DFT-r2SCAN run on Tb2Tl (Pmmn) finished: total magnetic moment μ_tot excluding 4f electrons = 0.90 μB per formula unit, μ₀M (excl. 4f moments) = 0.12 T, Fermi-level spin polarization in percent (4f moments excluded) = 49
r2SCAN+U run on BaDy2MnO5 (Pnma) finished: total magnetic moment μ_tot excluding 4f electrons = 0.00 μB per formula unit
DFT-r2SCAN run on Tb2Mn12P7 (P-6) finished: total magnetic moment μ_tot excluding 4f electrons = 0.00 μB per formula unit
r2SCAN+rVV10 run on ErAgUS4 (No. 74) (remark: 4f levels left out) finished: total magnetic moment μ_tot excluding 4f electrons = 2 μB per formula unit, μ₀M (excl. 4f moments) = 0.13 T, Fermi-level spin polarization in percent (4f moments excluded) = 100
DFT-r2SCAN run on Sr2HoReO6 (Fm-3m) (remark: 4f levels left out) finished: total magnetic moment μ_tot excluding 4f electrons = 2 μB per formula unit, μ₀M (excl. 4f moments) = 0.17 T, Fermi-level spin polarization in percent (4f moments excluded) = 100
DFT-r2SCAN run on 6H-Ba3SmRu2O9 finished: total magnetic moment μ_tot excluding 4f electrons = 0.00 μB per formula unit
DFT-r2SCAN run on Nd2Fe15Co2 (No. 166) finished: total magnetic moment μ_tot excluding 4f electrons = 42.08 μB per formula unit, μ₀M (excl. 4f moments) = 1.84 T, Fermi-level spin polarization in percent (4f moments excluded) = -53
r2SCAN+U run on BaNd2NiO5 (No. 71) finished: total magnetic moment μ_tot excluding 4f electrons = 0.00 μB per formula unit